First-principles data

Ba3 Fe1 O9 Sn2 (P-3m1), uniaxial [11-20] strain of +1.6% / LAK / near-Fermi-level density of states (DOS, window half-width ≈ 0.4 eV) 0.153 states/eV per atom / spin polarization ratio near the Fermi energy 53.80 % / maximum local spin moment 3.637 Bohr magnetons
Co2 Ga1 Hf1 (Pm-3m) / DFT-LDA / near-Fermi-level density of states (DOS, window half-width ≈ 0.4 eV) 0.801 states/eV per atom / maximum local spin moment 0.000 Bohr magnetons
Pd6CoPtNi4 (Amm2) / GGA-PBEsol / near-Fermi-level density of states (DOS, window half-width ≈ 0.4 eV) 1.431 states/eV per atom / spin polarization ratio near the Fermi energy -53.57 % / maximum local spin moment 2.045 Bohr magnetons
Ni1 Si1 V1 (Pnma), uniaxial [001] strain of -1.2% / r2SCAN meta-GGA / near-Fermi-level density of states (DOS, window half-width ≈ 0.4 eV) 0.726 states/eV per atom / strain-induced change in total energy 1.341 meV/atom / uniaxial stress (+ tensile, − compressive) -2.991 GPa
Al1 Sc3 (P4/mmm), using the Pu₃Al cell parameters / HSE06 hybrid DFT / near-Fermi-level density of states (DOS, window half-width ≈ 0.4 eV) 1.043 states/eV per atom
Cr3 N6 Nb1 V2 (P3m1) / GGA-PBEsol (remark: doubtful) / near-Fermi-level density of states (DOS, window half-width ≈ 0.4 eV) 0.619 states/eV per atom / spin polarization ratio near the Fermi energy -1.51 % / maximum local spin moment 2.268 Bohr magnetons
Co2 Mn3 Ni2 Pt1 (Fmm2) / HSEsol (remark: doubtful: the run may have ended in a false, metastable or unconverged electronic or spin state) / near-Fermi-level density of states (DOS, window half-width ≈ 0.4 eV) 0.328 states/eV per atom / spin polarization ratio near the Fermi energy -6.91 % / maximum local spin moment 3.989 Bohr magnetons
Al4 Co1 Nb2 (Cm), AFM stacking of FM (001) layers / HSEsol / near-Fermi-level density of states (DOS, window half-width ≈ 0.4 eV) 0.249 states/eV per atom / maximum local spin moment 1.831 Bohr magnetons